## amorphous Ga-Zn oxide (Ga:Zn = 2:1), H atom (of a hydroxyl; nearest O at 1.010 and 1.61 Å; its O has Ga at 2.10 Å (which has 5 O), Ga at 2.10 Å (3 O), Ga at 2.13 Å (5 O)) at interstitial H (charge -1; as a hydroxyl; nearest metals Ga at 2.4 Å, Ga at 2.4 Å, Ga at 2.5 Å, Ga at 2.5 Å and Ga at 2.6 Å)
LAK on r2SCAN geometries results
remark: such values missed their lab check, which had only other elements; a learned potential made the glass; metals trap two of the electrons, and in HSE06 such forms are almost never as stable as charge +1
electric quadrupole coupling constant C_Q of the ²H nucleus: 0.164 MHz
ηQ: 0.07

## melt-quenched amorphous InGaZnO4 (quench rate 270 K/ps), O atom (bonded to 3 In; to 3 In and 1 Ga without the defect; 2.08 Å from the defect) at an O vacancy (charge +2; the missing O was bonded to 3 In and 1 Ga; nearest metals In at 2.2 Å, In at 2.3 Å, Ga at 2.3 Å, In at 2.7 Å and In at 3.4 Å)
LAK on r2SCAN geometries results
remark: such values missed their lab check; a learned potential made the glass; the structure isn't a minimum in HSE06
¹⁷O quadrupolar coupling constant C_Q: 5.70 MHz

## 3C-carborundum, interstitial Fe, neutral defect with 2 unpaired electrons
DFT-r2SCAN results
on-site force constant of Fe along the softest direction: 16.4 eV/Å²
Fe self-force constant in the principal direction of intermediate stiffness: 22.6 eV/Å²
largest eigenvalue of the on-site force-constant matrix of Fe: 22.6 eV/Å²

## NH2/NH-terminated amorphous Si3N4 (4.3 NH2/nm², 4.3 NH/nm²), reaction Mo(PhEt)2 → Mo(PhEt)* + PhEt (Mo(PhEt)2 = bis(ethylbenzene)molybdenum) at a full inhibitor layer of butanal (bound by butanal → C4H8O*; 0.9 per nm²), 10 Pa gas pressure, 1.16 nm² cell
transition-state theory on optB88-vdW//r2SCAN+rVV10 results
remark: not checked against measurements; crowded by its periodic images; from a constrained structure, not a true saddle; its edge-sharing tetrahedra may be unusually reactive; one patch of a glass that a learned potential made; the separated products may be too high; the slab has a lower form; with estimated vibrations
log10 of the net turnover frequency in s⁻¹ at 150 °C, neglecting competing reactions: -11.2
log10 of the net turnover frequency in s⁻¹ at 250 °C, neglecting competing reactions: -7.7
log10 of the net turnover frequency in s⁻¹ at 350 °C, neglecting competing reactions: -6.0

## MoO2Br2 adsorbed on Mo(110) precovered with 8.0 O per nm², 1.12 nm² cell
rev-vdW-DF2 results
remark: the layer rearranges into a higher form than its reference, and a lower one may exist; it may split as it lands
shortest adsorbate-surface Mo-Mo bond length: 2.52 Å
minimum adsorbate–surface Br–Mo distance: 2.78 Å
minimum adsorbate–surface O–Mo distance: 2.05 Å
longest Mo–Br bond in the adsorbed species: 2.64 Å
longest Mo–O bond in the adsorbed species: 2.14 Å

## gallium monoarsenide (space group F-43m), ordered alloy with magnesium at a site fraction x = 1/8 on the gallium sublattice, neutral Ga7MgAs8 supercell, space group F-43m, (111)[11-2] shear, all other stress components relaxed
DFT-r2SCAN results
elastic strain energy per atom at a shear strain of 21%: 72.7 meV/atom
elastic strain energy per atom at a shear strain of 24.5%: 95.9 meV/atom
elastic strain energy per atom at a shear strain of 28%: 120.6 meV/atom
elastic strain energy per atom at a shear strain of 31.5%: 146.3 meV/atom
elastic strain energy per atom at a shear strain of 33.2%: 159.1 meV/atom
elastic strain energy per atom at a shear strain of 35%: 171.2 meV/atom

## H2O* dissociation to OH* + H* on the RhAl(110) surface exposing both Al and Rh
r2SCAN+rVV10//rev-vdW-DF2 results
remark: the same calculation in rev-vdW-DF2 missed its lab check
intrinsic activation energy of the surface step, from the adsorbed reactant: 0.57 eV
TS energy vs. gas-phase reactant: -0.03 eV

## (101)-oriented α-cristobalite SiO2 with 4.9 × 10¹⁴ single ≡Si-OH groups per cm², ordered monolayer of the silanetriol C10H7F17O3Si (O-H* + R-Si(OH)3 → O-Si(OH)2R* + H2O, R = 1H,1H,2H,2H-perfluorodecyl), surface density 2.45 molecules per nm², 1 in each cell
optB88-vdW on rev-vdW-DF2 geometries results
remark: not checked against measurements; the silanes aren't cross-linked
per-molecule reaction energy ΔEr (from the uncoated surface and gaseous reactant, ΔEr < 0 favorable): -1.87 eV

## NH2 adsorbed on Rh(111) precovered with 1.3 (Cp) per nm², 1.57 nm² cell
r2SCAN+rVV10//rev-vdW-DF2 results
remark: the same calculation in rev-vdW-DF2 missed its lab check on clean surfaces; the slab's lower magnetic state isn't used; the clean surface's cell may differ in width
ΔΔE_ads vs. clean surface (positive = weaker binding): 0.09 eV

## MgNiGe (space group Pnma)
DFT-HSE06 results
remark: not checked against measurements
resistivity–mean free path product for transport along a, constant-λ approximation: 20.6 ×10⁻¹⁶ Ω m²
resistivity–mean free path product for transport along b, constant-λ approximation: 10.4 ×10⁻¹⁶ Ω m²
product of bulk resistivity and electron mean free path for current along c, with constant mean free path: 15.1 ×10⁻¹⁶ Ω m²
ρλ averaged over directions at constant λ: 14.2 ×10⁻¹⁶ Ω m²

## gas-phase ligand-exchange reaction RuOF4 + AlH3 → RuH(O)F3 + AlH2F
r2SCAN-D4//ωB97X-D3(BJ) results
remark: not checked against measurements; a species has a lower, rearranged form
ΔHr(T = 298 K): -201.3 kJ/mol

## O vacancy with 2 N in place of 2 O beside it near the interface of amorphous Al2O3 on amorphous InGaZnO4, 0.7 Å into the a-InGaZnO4 from interface 2
TASK results
remark: one site in one model; the defect moves or rebonds away from this site; includes a wider rearrangement of the stack; an unsure charge correction; the same calculation in HSE06 missed its lab check
Fermi level above the amorphous InGaZnO4 VBM at which charge states +4 and +1 have equal formation energy: 1.13 eV
Fermi level above the amorphous InGaZnO4 VBM at which charge states +4 and 0 have equal formation energy: 1.18 eV

## fluorinated α-Al2O3(0001), with 15.3 bridging F per nm², recoil ejection of AlF from the surface, kick along the outward normal to the group AlF as a whole with ligands that it shared with its neighbours, which has 3 Al-O, 2 Al-F and 1 F-Al bonds to the surface and whose Al lies 0.84 Å below the highest atom, 1.37 nm² cell at 0 K, one trajectory after a recoil of 7.416 eV
r2SCAN molecular dynamics results
remark: may be off, as the trajectory didn't conserve energy well
potential energy change at 9.66 fs: 1.84 eV
potential energy change at 23.48 fs: 3.45 eV
potential energy change at 39.44 fs: 4.21 eV
potential energy change at 59.3 fs: 4.97 eV
potential energy change at 77.01 fs: 5.13 eV
potential energy change at 106.74 fs: 5.21 eV

## free pair of neutral beryllium and chromium atoms, lowest state found, impact parameter b = 0, vs. Ecm
scalar-relativistic CCSD(T) results
remark: not checked against measurements
distance of closest approach r0 at E = 1000 eV: 0.2865 Å
distance of closest approach r0 at E = 3000 eV: 0.1685 Å

## Si(100)(2×1)-Cl, one Cl atop each dimer atom, etch step (*Ge)(*Si)SiCl2 + Cl2(g) → (*Si)SiCl3 + *GeCl (Cl2 breaking the Si-Ge back bond; once the site has reacted with 1 Cl2; Ge in place of one of the site's Si neighbours), cell area 1.18 nm²
transition-state theory on r2SCAN+rVV10 results
remark: this method missed its lab check on barriers; a lower path may exist; includes the strain of a crowded layer
log10(rate/s⁻¹) per free site, from the gas at 1 Torr and 25 °C: -4.3
log10(rate/s⁻¹) per free site, from the gas at 1 Torr and 250 °C: -1.4
log10(rate/s⁻¹) per free site, from the gas at 1 Torr and 600 °C: 0.3
lg(k/s⁻¹) at 25 °C, reactant already adsorbed: 3.1
lg(k/s⁻¹) at 250 °C, reactant already adsorbed: 6.7

## amorphous In-Zn oxide (In:Zn = 1:5), In atom (bonded to 6 O; 3.80 Å from the defect) at an O vacancy (charge +2; the missing O was bonded to 3 In; nearest metals In at 2.1 Å, In at 2.3 Å, In at 2.9 Å, Zn at 2.9 Å and Zn at 3.1 Å)
LAK on r2SCAN geometries results
remark: such values missed their lab check, which had only other elements; a learned potential made the glass; includes a lasting rearrangement of the glass
¹¹⁵In quadrupolar coupling constant C_Q: -137 MHz

## diarsenic triselenide (space group C2/m), Ge-for-Se substitution, Wyckoff letter i, multiplicity 4, first shell of 3 As, mean neighbour distance 2.64 Å, atoms exchanged with the pure elements
DFT-HSE06 results
remark: a lower state may be missing; not checked against measurements
formation energy with the Fermi level at midgap: 1.15 eV
most stable charge state with the Fermi level at midgap: 0.00 e
formation energy in the 0 charge state with the Fermi level at the valence band maximum: 1.15 eV
formation energy in the -2 charge state with the Fermi level at the valence band maximum: 2.36 eV

## amorphous phase of In-Ga-Zn-O with 1:4:1 cation stoichiometry, O atom (bonded to 1 In and 2 Ga; 3.75 Å from the defect) at an O vacancy (charge +2; the missing O was bonded to 1 In and 2 Ga; nearest metals Ga at 1.7 Å, Ga at 2.1 Å, In at 2.8 Å, Zn at 3.0 Å and Ga at 3.4 Å)
DFT-r2SCAN results
remark: such values missed their lab check; a learned potential made the glass
¹⁷O quadrupolar coupling constant C_Q: 5.27 MHz
ηQ: 0.61

## gaseous bis(tert-butylimido)bis(dimethylamido)molybdenum (Mo(NtBu)2(NMe2)2), N atom (bonded to 2 C and Mo; one of 2 alike), isolated molecule
r2SCAN+rVV10 results
N–C bond length: 1.45 Å
N–Mo bond length: 1.97 Å

## clean W(110) surface, reaction [C2H5O]* + Mo(PhEt)2 → [C2H5O]Mo(PhEt)* + PhEt (Mo(PhEt)2 = bis(ethylbenzene)molybdenum) at a full inhibitor layer of ethanol (bound by EtOH → C2H5O* + ½ H2; 6.7 per nm²), 10 Pa gas pressure, 1.48 nm² cell
transition-state theory on rev-vdW-DF2//r2SCAN+rVV10 results
remark: not checked against measurements; from a constrained structure, not a true saddle; its electronic state is in doubt; with estimated vibrations
lg(k/s⁻¹) for the reaction starting from the adsorbed state, 250 °C: -43.2

## bare Cu(111), reaction [C4H4N]* + HfCl4 → Cl* + [C4H4N]HfCl3* at a full inhibitor layer of pyrrole (bound by pyrrole → C4H4N* + ½ H2; 4.0 per nm²), 1.48 nm² cell, gas at 10 Pa
transition-state theory on r2SCAN+rVV10 results
remark: not checked against measurements; an unconfirmed saddle; with estimated vibrations
Arrhenius activation energy at 250 °C, relative to the adsorbed state: 0.28 eV
base-10 logarithm of the Arrhenius A factor for reaction from the adsorbed precursor state in s⁻¹ at 250 °C: 13.1
lg(k/s⁻¹) for the reaction starting from the adsorbed state, 250 °C: 10.4
log10 of the rate constant of the reverse reaction in s⁻¹ at 250 °C: -1.2
log10 of the reactive sticking probability at 250 °C: 0.0

## free pair of neutral oxygen and bismuth atoms, lowest electronic state found, unrestricted calculation
scalar-relativistic ωB97M-V results
remark: unlike r2SCAN's
difference between the numbers of majority- and minority-spin electrons at 0.9 Å: 1

## HNMe2 adsorbed on bare CoSi2(111), ending in a Si-Co-Si trilayer, adsorbed without dissociation, 0.91/nm²
rev-vdW-DF2 results
remark: not checked against measurements
adsorption energy (negative if bound): -1.32 eV

## clean Ru(0001) surface, reaction RuO4 → RuO3* + O* at a full inhibitor layer of butanal (bound by butanal → C4H7O* + ½ H2; 3.8 per nm²), 10 Pa gas pressure, 1.57 nm² cell
transition-state theory on r2SCAN+rVV10 results
remark: not checked against measurements; from a constrained structure, not a true saddle; the adsorbed precursor is ionized, so this holds only at about one per cell; the inhibitors move aside, over an unknown barrier; the rate leaves out the wait in a deeper state, so may be far too fast; the top may be a constrained point on the way into the layer; with estimated vibrations
Arrhenius activation energy at 250 °C, relative to the adsorbed state: 0.54 eV
base-10 logarithm of the Arrhenius A factor for reaction from the adsorbed precursor state in s⁻¹ at 250 °C: 12.1
lg(k/s⁻¹) for the reaction starting from the adsorbed state, 250 °C: 6.8

## bare monoclinic HfO2(001), C atom (in C3H9Si; bonded to 3 H and Si; one of 3 alike) of reacted SiMe3Cl (split into C3H9Si (on O) and Cl (on Hf)), coverage 0.95 per nm²
r2SCAN on r2SCAN+rVV10 geometries results
remark: the surface is metastable, as it has a lower form; other products may be lower
Bader atomic charge q(C) in the electronic ground state: -0.71 e
final-state Bader charge of C, including the core-hole charge: -1.42 e
Bader electron gain ΔN of the adsorbate in response to core ionization (overestimates the transferred charge): 0.11
highest minus lowest initial-state C 1s core-level shift (CLS) among like atoms: 0.19 eV

## freestanding (-101)-oriented monoclinic ZrO2 (P21/c) thin film with a thickness of 8 cation layers, clean film held at -3% biaxial lattice strain
r2SCAN+rVV10 results
remark: not checked against measurements
mean d(M–O_2c) at the surface: 2.02 Å
average Bader charge of 2-fold coordinated surface O: -1.25 e
mean d(M–O_3c) at the surface: 2.11 Å
average Bader charge of 3-fold coordinated surface O: -1.32 e

## gas-phase dissociation Ti(NH2)2(NMe2) → Ti(NH2)2 + NMe2
PBE0-D3(BJ)//ωB97X-D3(BJ) results
remark: not checked against measurements
D_0: 3.49 eV

## bulk crystalline SnF4 (space group I4/mmm), etch reaction SnF4(s) + 3 Hacac(g) → SnF(acac)3(g) + 3 HF(g)
r2SCAN+rVV10 results
ΔE_rxn per atom removed (overall reaction): 1.77 eV

## aqueous acid attack by H3O⁺ on cluster-modeled AlSb (Al(OH)2(H2O)-SbH2) with hydrolytic Al-Sb bond rupture, extra explicit H2O: 3, etchant: 1 mol/L, reaction type: hydrolysis
ωB97M-V/SMD//B3LYP-D4 results
remark: this method missed its lab check; the metal has fewer neighbors than in many solids, so may react far more easily than its film; the metal may hold too few waters; ωB97M-V's barriers on metals are below measured ones
maximum Gibbs energy rise from the reactants or any minimum to a later transition state at 25 °C: 34.7 kJ/mol
log10 of the pseudo-first-order Eyring rate constant per bond in s⁻¹ at 25 °C and 1 mol/L etchant: 6.7

## amorphous In-Ga-Zn oxide (In:Ga:Zn = 3:1:1), In atom (bonded to 5 O; 3.86 Å from the defect) at an O vacancy (charge 0; the missing O was bonded to 2 In and 2 Zn; nearest metals In at 1.8 Å, Zn at 2.0 Å, Zn at 2.1 Å, In at 2.4 Å and Zn at 3.2 Å)
DFT-r2SCAN results
remark: such values missed their lab check, which had only other elements; a learned potential made the glass; the sign means little, as η is near 1
¹¹⁵In quadrupolar coupling constant C_Q: -210 MHz
ηQ: 0.95

## gaseous FNO⁺, doublet, in loosely held pieces, cation of: nitrosyl fluoride
ωB97X-D3(BJ) results
E_ZPE: 0.172 eV

## saturated AlN(10-10) with one Al–NH2 bond per topmost Al and one N–H bond per topmost N, band of the N-H stretch of weakly hydrogen-bonded NH bonded to three Al (one mode per cell) at the reacting site after the step N-H* + HfCl4 → N-HfCl3* + HCl, simulation cell of 0.9 nm²
HSE06-D3(BJ) results
remark: the product may have lower forms
ν̃_harm: 3393 cm-1